First-principles data

TiCoSi [No. 189]
functional: DFT-PBE
length of lattice vector a: 6.022 Å
c: 3.713 Å

tetragonal ZrAl₃, Ta_Zr, 25% Ta
functional: DFT-PBEsol
electronic DOS in a window of about ±0.4 eV centered on the Fermi energy: 0.282 states/eV per atom

In₂GaAlSb₄ [No. 160]
functional: MACE-MPA-0 (machine-learned potential)
bulk modulus B_0: 44 GPa

W2C [Pbcn], Cl substituting for C, 1 in 8
functional: DFT-PBEsol
energy of substitution: 5.17 eV

A15 Cr₃Ge
functional: DFT-PBE
electronic DOS in a window of about ±0.4 eV centered on the Fermi energy: 0.777 states/eV per atom

TiVFe₂ [No. 123], Sc_Ti, under +1% of biaxial strain in the (001) plane, 25% Sc
functional: AM05
remark: doubtful
electronic DOS in a window of about ±0.4 eV centered on the Fermi energy: 0.872 states/eV per atom
spin polarization around the Fermi energy: 27.87 %

ordered WGe₀.₅Si₁.₅, (010)-oriented slab, about 12 Å thick ({110} on the underlying tetragonal axes)
functional: DFT-PBE
length of lattice vector a: 4.607 Å
cell parameter along the b axis: 7.971 Å
average distance from each atom to its closest neighbor: 2.559 Å
thickness t measured between outermost atomic centres: 9.844 Å

Ni₄Pt₂GeSi₅ [No. 6]
functional: DFT-r2SCAN
electronic DOS in a window of about ±0.4 eV centered on the Fermi energy: 0.268 states/eV per atom